At the rev-vdW-DF2//r2SCAN+rVV10 level, the reaction SiCl2(g) + H* → SiHCl2* (insertion in a surface bond) at a surface Si atom that is rebonded to a step on H-covered Si(001)-2×1 with rebonded SB steps (4.73 nm² cell) (remark: not checked against measurements) shows an adsorption energy before reaction (negative if bound) of -0.65 eV and a reaction energy (from the separated reactants to the product) of -1.79 eV. According to RPBE//r2SCAN+rVV10, the reaction Hf-O-H* + InMe3 → Hf-O-InMe2* + CH4 (next cycle's ligand exchange; following O-H* + HfCl4 → O-HfCl3* + HCl and then O-HfCl3* + H2O → O-HfCl2(OH)* + HCl and then O-HfCl2(OH)* + H2O → O-HfCl(OH)2* + HCl and then O-HfCl(OH)2* + H2O → O-Hf(OH)3* + HCl; the grafted Hf is bonded to one O and one OH of the surface) on hydroxylated α-cristobalite SiO2(101) with 4.9 single silanols per nm² (1.63 nm² cell) (remark: not checked against measurements) has an adsorption energy before reaction (negative if bound) of 0.15 eV, a reaction energy (from the separated reactants to the separated products) of -0.71 eV, a reaction energy (from the separated reactants to the separated products, at the best site found) of -1.14 eV, a reaction energy (from the separated reactants to the adsorbed products, before desorption) of -0.66 eV and a desorption energy of the gaseous product of -0.06 eV.